Calculations on the initial uptake of bis(cyclopentadienyl)ruthenium with no inhibitor on bare Ru(0001) vs. amorphous Si3N4 with 4.3 F and 4.3 NH per nm² (under 10 Pa of precursor) with transition-state theory on r2SCAN+rVV10 (no better than guessing on published processes) (remark: this method missed its lab check on sticking probabilities; first steps on ideal surfaces, not a film's selectivity; one patch of a glass that a learned potential made; the limits are for a further step that takes 1 s or no time; the slab has a lower form; this approach missed its lab check on selectivity; uptake on Ru(0001) may be too high; uptake on fluorinated Si3N4 may be too high) yield a lower bound of the common logarithm of the ratio of the uptake rate on Ru(0001) to that on fluorinated Si3N4 at 150 °C of 25.1 and a log10 uptake-rate ratio Ru(0001) / fluorinated Si3N4, upper limit, at 150 °C of 27.8.